LaRh (Cmcm): calculated and measured properties

Formation energy: measured: -113 kJ/mol, or -0.584 eV/atom (formation enthalpy, 298 K, high temperature calorimetry) | calculated: PET-OMATPES (a learned potential that was trained on r2SCAN), at its own relaxed structure and not DFT's -0.79 eV/atom; r²SCAN -0.768 eV/atom; revTPSS -0.584 eV/atom; PBE0 -0.914 eV/atom; B3LYP -1.057 eV/atom; MS2 -0.617 eV/atom; LDA -0.678 eV/atom; HSE06 -0.874 eV/atom; HSEsol -0.85 eV/atom; RPA, on the r2SCAN structure -0.61 eV/atom; rev-vdW-DF2 -0.733 eV/atom; r2SCAN+D3 -0.757 eV/atom; PBEsol -0.665 eV/atom; LAK -0.73 eV/atom